Calculated properties

Q: What does B3LYP-D4/C-PCM with no outer waters give for the [Zr(C₇H₄O₃)(H₂O)₆]²⁺ complex in water (square antiprismatic, singlet, ligand bound by 1 carboxyl O and 1 phenolic O; ligand, in any protonation state: salicylate)?
A: The Zr–phenolic O bond length is 2.003 Å, the length of the bond between Zr and the carboxyl O of the ligand is 2.087 Å, the shortest zirconium–water bond length is 2.251 Å and the maximum Zr–O distance to coordinated water is 2.359 Å.